According to PBEsol (partly with r2SCAN force constants) + T-matrix and Boltzmann transport, Se on O's site in wurtzite ZnO [P63mc] (neutral, 1e20 defects/cm³) (remark: the same calculation in r2SCAN missed its lab check; the longest shear waves are probably too slow) has an average phonon-defect scattering rate at 0.5 THz of 0.033 ns⁻¹ and an average phonon-defect scattering rate at 1 THz of 0.90 ns⁻¹.
According to PBEsol (partly with r2SCAN force constants) + T-matrix and Boltzmann transport, a Pd atom occupying a C lattice site (Pd(C)) in 3C-carborundum [F-43m, No. 216] (+2 charge state, 1 × 10²⁰ defects per cm³, excluding phonon scattering by free carriers) (remark: the same calculation in r2SCAN missed its lab check on dopants that give free carriers; the defect's scattering is probably a little low; from a small supercell, whose images affect the defect strongly) has an average phonon-defect scattering rate at 2 THz of 15 ns⁻¹, an average phonon-defect scattering rate at 3 THz of 29 ns⁻¹, an average phonon-defect scattering rate at 4 THz of 14 ns⁻¹, an average phonon-defect scattering rate at 6 THz of 36 ns⁻¹, an average phonon-defect scattering rate at 8 THz of 110 ns⁻¹ and an average phonon-defect scattering rate at 12 THz of 130 ns⁻¹.